## fluorinated wurtzite ZnO(10-10), with 11.9 F per nm², ligand transfer F* + SiHCl3 → Cl* + SiHFCl2, which hands Cl to a top Zn atom (originally bonded to 4 F and 1 O), 1.34 nm² cell
ωB97M-V//r2SCAN+rVV10 results
remark: r2SCAN+rVV10 missed its lab check on barriers; a higher saddle may lie on the way; the by-product is still bonded; the saddle covers only a later part of the step; the saddle covers only part of the step; the surface is metastable, as it has a lower form
Ea,rev (from the adsorbed products): 0.20 eV

## gaseous AsMe2(NEtMe), name: (ethylmethylamino)dimethylarsine
binary-encounter-Bethe (BEB) theory on Hartree-Fock orbitals with an ωB97M-V threshold results
remark: not checked against measurements
E(σ_max) for electron-impact ionization: 72 eV

## amorphous indium-gallium oxide (1:5 In:Ga), Ga atom (bonded to 4 O; 3.80 Å from the defect) at an O vacancy (charge +2; the missing O was bonded to 1 In and 2 Ga; nearest metals Ga at 2.1 Å, Ga at 2.3 Å, In at 2.4 Å, Ga at 3.1 Å and Ga at 3.2 Å)
r2SCAN results
remark: such values missed their lab check; a learned potential made the glass; includes a lasting rearrangement of the glass
⁷¹Ga NMR quadrupolar coupling parameter C_Q: -23.1 MHz
EFG asymmetry parameter η: 0.57

## H2O2 on CO-precovered Rh(111) (9.9 CO/nm²), supercell area of 1.01 nm²
rev-vdW-DF2 results
Bader charge on the adsorbate (net): 0.11 e
work function shift upon adsorption: -0.42 eV
highest adsorbate normal-mode frequency (harmonic approximation): 3381 1/cm

## gaseous Cu(OH)(iPr-amd), name: (N,N'-diisopropylacetamidinato)(hydroxo)copper
ωB97X-D3(BJ) results
Hirshfeld charge of the copper atom: 0.57 e
Hirshfeld charge of the hydroxo ligand: -0.37 e
Hirshfeld charge on the iPr-amd (N,N'-diisopropylacetamidinato) ligand: -0.20 e
Hirshfeld spin on Cu: 0.64
spin population (Hirshfeld) of the hydroxido ligand: 0.16
Hirshfeld spin population on the N,N'-diisopropylacetamidinato ligand: 0.20

## nitrogen dangling bond with three Ga neighbours plus an added F atom, near the interface of SiO2 grown on the polar faces of GaN, SiO2/GaN interface 2, nitrogen-polar (000-1) orientation of the GaN, 1.1 Å into the GaN
HSE06 results
remark: one site in one model; the site was built around H, so may be tight; a lower structure may be missing; not checked against measurements
binding energy of F (positive for bound) referenced to the F interstitial 4.9 Å deep in GaN, EF at midgap of GaN: 1.65 eV

## a single Ru adatom at an A step (with a square microfacet), with Al in every third site of its edge, of Ru(0001)
transition-state theory on RPBE with PBEsol's prefactor results
remark: the same calculation in r2SCAN+rVV10 missed its lab check on barriers; the added element's arrangement is assumed; the prefactor is assumed, and may be tenfold off
exchange rate per path for step descent at 25 °C: 11000 s⁻¹
exchange rate per path for step descent at 100 °C: 570000 s⁻¹
exchange rate per path for step descent at 250 °C: 5e+07 s⁻¹
exchange rate per path for step descent at 400 °C: 5.9e+08 s⁻¹

## amorphous indium-gallium oxide (1:1 In:Ga), In atom (bonded to 4 O; to 5 O without the defect; 2.44 Å from the defect) at an O vacancy (charge 0; the missing O was bonded to 3 In and 1 Ga; nearest metals In at 1.6 Å, In at 2.0 Å, Ga at 2.4 Å, In at 2.4 Å and In at 3.7 Å)
r2SCAN results
remark: not checked against measurements; a learned potential made the glass; with the core hole its sign may differ
initial-state In 1s binding energy relative to the average for indium in the defect-free film: 0.37 eV
change in the atom's initial-state In 1s binding energy on introducing the defect: 0.19 eV

## MoCl4 on NH-precovered Mo(110) (10.7 NH/nm²), supercell area of 1.12 nm²
RPBE//rev-vdW-DF2 results
remark: the same calculation in rev-vdW-DF2 missed its lab check on clean surfaces; an adsorbed state may be short-lived
energy of adsorption (negative = exothermic): -0.79 eV

## reaction Ni(CH2CHCH2)(Cp)* + H* → Ni(Cp)* + CH3CHCH2* on Ni-terminated δ-Ni2Si(100) (axes b < a < c) precovered with 7.6 H per nm², supercell area of 1.05 nm²
RPBE//rev-vdW-DF2 results
remark: the layer rearranges into a higher form than its reference, and a lower one may exist; an adsorbate's ring lies on the surface, and has nearly left its metal; the barrier may be too low, as DFT didn't follow the whole path; DFT didn't follow the whole path
reaction barrier referenced to the separately adsorbed reactants: 0.74 eV

## cleavage of hydrogen from surface-bound CH3CCH2, with CH3CCH and H both staying adsorbed, on Ni2Al3(10-11) terminated by aluminum
rev-vdW-DF2 results
remark: not checked against measurements
reaction energy at infinite separation of the adsorbed species: -0.38 eV

## aqueous oxidation of the Si-Si bond of SiH(OSiH3)2-SiH3 (a cluster model of silicon's native oxide) by peracetic acid with HF, multi-step oxidation pathway, 3 extra explicit waters, 1 mol L⁻¹ pre-associated etchant
r2SCAN-D4/SMD//B3LYP-D4 results
remark: this method missed its lab check; the change with temperature is unreliable
per-bond log10 TST rate (rate in s⁻¹) for 1 M preassociated etchant at T = 80 °C: 2.1

## V_As with 2 H added near the interface of Al2O3 on As-terminated GaAs(001), 0.7 Å deep in GaAs, interface 1, top As-terminated GaAs(001)/Al2O3 interface
r2SCAN results
remark: one site in one model; one charge is only metastable; the same calculation in HSE06 missed its lab check
defect transition level (0/-1) above EV of GaAs: -0.21 eV

## ligand-exchange reaction Cu(iPr-AMD) + AlI3 → CuI + Al(iPr-AMD)I2 in the gas phase, iPr-amd: N,N'-diisopropylacetamidinate
ωB97X-D3(BJ) results
new Cu–I bond length in the first product: 2.37 Å
MBO(Cu–I) for the new bond in the first product: 1.04
Hirshfeld charge of Cu in the first product: 0.36 e
Al–N internuclear separation for the new bond in the second-listed product: 1.89 Å
Mayer bond order between the newly bonded Al and N atoms in the second product: 1.54
q_Hirshfeld(Al) in product 2: 0.36 e

## chlorine transfer to the surface (TaCl5* → TaCl4* + Cl*) on Al-terminated Al3Ta(110) with an initial Al adatom density of 17.2 nm⁻², supercell area of 1.4 nm²
harmonic transition-state theory on RPBE//rev-vdW-DF2 results
remark: an adsorbed state may be short-lived; no saddle was found on the path; may be too fast, as any rise to the separated fragments isn't counted; the reactant is unbound in this method, so this means little
200 °C forward rate constant, log10(k/s⁻¹): 8.9
300 °C forward rate constant, log10(k/s⁻¹): 9.7
400 °C forward rate constant, log10(k/s⁻¹): 10.3

## C substituting for O together with added H near the amorphous SiO2/amorphous InGaZnO4 interface (structural model 2), distance from interface 1 into the amorphous InGaZnO4: 1.9 Å
HISS results
remark: one site in one model; includes a wider rearrangement of the stack; an unsure charge correction; not checked against measurements
dissociation energy for release of a free H atom, defect charge q = +4 in both initial and final states: 1.04 eV